Computed values

compound & space group & system & theory & remark & result & experiment \\
\hline
LaO & Fm-3m & (110) surface, 3.6 Å film & GGA-PBEsol & - & density of electronic states g(E) within roughly 0.2 eV on either side of the Fermi level 1.961 states/eV per atom & - \\
monoclinic SnGeSi$_6$O$_{16}$ & C2 & neutral O monovacancy (site 3 of 8), 24-atom supercell, referenced to the pure elements & GGA-PBEsol & - & ΔE$_f$ 3.75 eV & - \\
rhombohedral Sm & R-3m & - & WC & - & computed band-gap energy 0.00 eV & band gap 0 eV (α, a metal, no gap) \\
trigonal GaAlAs$_2$ & P3m1 & Be at the Al position (site 3 of 3), sublattice concentration 1/12 & r²SCAN & - & substitutional energy 1.29 eV & - \\
monoclinic Li$_4$GeSiS$_6$ & Cm & (010) slab, thickness t = 11.8 Å & HSEsol & - & ionisation energy 6.75 eV & - \\
monoclinic Ta$_6$B$_4$AlSi & C2/m & - & DFT-LDA & - & V/N 13.5 Å3/atom & - \\
BaSrTi2O6 & R3m & - & GGA-PBEsol & - & ΔH$_f$ -3.24 eV per atom & - \\
trigonal Li$_2$BaMgAsPO$_8$ & P3 & - & GGA-PBE & - & computed band-gap energy 4.51 eV & - \\
tetragonal TiVCN & P4/mmm & - & r2SCAN+rVV10 & - & density of electronic states g(E) within roughly 0.2 eV on either side of the Fermi level 0.523 states/eV per atom; average v$_F$ 4.814 10⁵ m/s & - \\
monoclinic LuScSi$_2$O$_7$ & C2 & Sb at the Si position, sublattice concentration 1/8 & GGA-PBEsol & - & total spin moment m$_s$ of the cell 1 μB; largest on-site spin moment 0.203 μB & - \\
orthorhombic Ba$_2$SnAs$_2$ & Cmc2$_1$ & - & PET-MAD-S 1.6 (machine-learned potential) & - & Debye temperature derived from elastic moduli 190.3 K & - \\
tetragonal Au$_4$CoCuSn$_2$ & I4mm & - & MS2 & - & V/N 17.0 Å3/atom & - \\
orthorhombic Cd$_3$S$_2$Se & Imm2 & (100) slab, thickness t = 8.4 Å & PET-OMAD-S (machine-learned potential) & - & surface formation energy 0.38 J/m^2 & - \\
HfZr3O8 & Pmm2 & neutral H interstitial, 24-atom cell & GGA-PBEsol & - & computed largest energy gap near the Fermi level 3.745 eV; computed occupied-unoccupied gap 0.000 eV & - \\
monoclinic GeSi$_2$N$_4$ & P2$_1$/m & (010) slab, thickness t = 7.4 Å & DFT-LDA & - & electron affinity 5.03 eV & - \\
hexagonal NaSnP & P6$_3$mc & (11-20) slab, thickness t = 5.8 Å & r²SCAN & - & electron affinity 3.27 eV & - \\
cubic ThTl$_3$ & Pm-3m & (111) slab, thickness t = 11.0 Å & GGA-PBEsol & - & workfunction 3.76 eV & - \\
bcc In & - & (001) slab, thickness t = 9.3 Å & r²SCAN & doubtful & density of electronic states g(E) within roughly 0.2 eV on either side of the Fermi level 0.415 states/eV per atom & - \\
PtPb4 & Ccce & - & optB88-vdW & without LO-TO splitting & highest Γ-point phonon frequency 102 1/cm & - \\
orthorhombic GeSiO$_4$ & C222$_1$ & P at the O position (site 1 of 2), sublattice concentration 1/16 & r²SCAN & - & a 7.222 angstrom; unit cell dimension b 7.234 angstrom; cell length c 7.080 angstrom; ⟨d⟩ from the doped site to its 2 NNs 2.240 angstrom; relative change in volume per atom 7.404 % & - \\
GaAl5N6 & Cm & neutral Ga interstitial, 36-atom cell & GGA-PBE & - & largest displacement magnitude among host-lattice atoms 0.815 angstrom & - \\
rhombohedral LiGaAsI & R3m & (11-20) slab, thickness t = 8.3 Å & PBE+D3 & - & computed minimum direct band gap 1.368 eV & - \\
orthorhombic InAl$_2$P$_2$As & Imm2 & - & r²SCAN & - & a 4.022 angstrom; unit cell dimension b 4.005 angstrom; cell length c 17.07 angstrom; ρ$_{calc}$ 3.691 g cm⁻³; mean distance to the closest neighbouring atom 2.427 angstrom; In–neighbour distance averaged over the 4 closest atoms 2.567 angstrom & - \\
monoclinic Zr$_4$CN$_3$ & C2/m & - & GGA-PBEsol & - & smallest interatomic separation 2.272 angstrom & - \\